| compound | symmetry | theory | result |
|---|---|---|---|
| ScNi7 | Fm-3m | r²SCAN | bare conduction-electron plasma energy Ep 4.57 eV; lowest-energy plasmon 11.24 eV; −ε1/ε2 at 633 nm 0.50; opaque-surface solar absorptance α_sol 34 %; luminous transmittance of a 10 nm thick film 28 %; ⟨ε2^inter⟩ (800–2500 nm) 47 |
| ZnRh₂Ni₅ | #69 | r²SCAN | bare conduction-electron plasma energy Ep 5.26 eV; lowest principal unscreened plasma frequency 5.04 eV; −ε1/ε2 at 633 nm 0.66; opaque-surface solar absorptance α_sol 28 %; luminous transmittance of a 10 nm thick film 19 %; width of the hyperbolic frequency range 0.00 eV |
| Al₆W | #63 | r²SCAN | bare conduction-electron plasma energy Ep 3.29 eV; lowest principal unscreened plasma frequency 3.10 eV; lowest-energy plasmon 17.63 eV; opaque-surface solar absorptance α_sol 46 %; luminous transmittance of a 10 nm thick film 15 %; width of the hyperbolic frequency range 0.00 eV |
| La₄PNS₂ | #10 | r²SCAN | bare conduction-electron plasma energy Ep 3.48 eV; lowest principal unscreened plasma frequency 3.32 eV; lowest-energy plasmon 1.65 eV; transparency window width above the plasmon energy 0.60 eV; opaque-surface solar absorptance α_sol 59 %; luminous transmittance of a 10 nm thick film 82 % |
| ZrRuAl3 | Pm-3m | r²SCAN | bare conduction-electron plasma energy Ep 2.45 eV; lowest-energy plasmon 17.81 eV; opaque-surface solar absorptance α_sol 46 %; luminous transmittance of a 10 nm thick film 26 %; ⟨ε2^inter⟩ (800–2500 nm) 34 |
| Pd2In2Bi | P4/mbm | r²SCAN | bare conduction-electron plasma energy Ep 5.99 eV; lowest principal unscreened plasma frequency 5.73 eV; lowest-energy plasmon 10.74 eV; −ε1/ε2 at 633 nm 0.58; opaque-surface solar absorptance α_sol 28 %; luminous transmittance of a 10 nm thick film 18 % |
| Zn₅PtPd₄ | #123 | r²SCAN | bare conduction-electron plasma energy Ep 7.17 eV; lowest principal unscreened plasma frequency 6.38 eV; −ε1/ε2 at 633 nm 0.53; opaque-surface solar absorptance α_sol 33 %; luminous transmittance of a 10 nm thick film 36 %; width of the hyperbolic frequency range 0.00 eV |
| Ta3C2 | P-3m1 | r²SCAN | bare conduction-electron plasma energy Ep 4.41 eV; lowest principal unscreened plasma frequency 3.86 eV; lowest-energy plasmon 22.93 eV; opaque-surface solar absorptance α_sol 44 %; luminous transmittance of a 10 nm thick film 23 %; width of the hyperbolic frequency range 0.00 eV |
| La6Sb3Se2S | C2/m | r²SCAN+rVV10 | bare conduction-electron plasma energy Ep 3.28 eV; lowest principal unscreened plasma frequency 3.10 eV; lowest-energy plasmon 1.27 eV; transparency window width above the plasmon energy 0.00 eV; opaque-surface solar absorptance α_sol 62 %; luminous transmittance of a 10 nm thick film 52 % |
| Fe₂Mn₃ | #166 | r²SCAN | bare conduction-electron plasma energy Ep 3.80 eV; lowest principal unscreened plasma frequency 2.12 eV; lowest-energy plasmon 11.22 eV; −ε1/ε2 at 633 nm 0.42; opaque-surface solar absorptance α_sol 37 %; luminous transmittance of a 10 nm thick film 30 % |
| La2Pt4In3Si | P-4m2 | r²SCAN | bare conduction-electron plasma energy Ep 4.15 eV; lowest principal unscreened plasma frequency 2.96 eV; lowest-energy plasmon 11.80 eV; −ε1/ε2 at 633 nm 0.31; opaque-surface solar absorptance α_sol 40 %; luminous transmittance of a 10 nm thick film 34 % |
| RhYSb | #62 | r²SCAN | bare conduction-electron plasma energy Ep 3.65 eV; lowest principal unscreened plasma frequency 3.07 eV; lowest-energy plasmon 16.32 eV; opaque-surface solar absorptance α_sol 54 %; luminous transmittance of a 10 nm thick film 35 %; width of the hyperbolic frequency range 0.00 eV |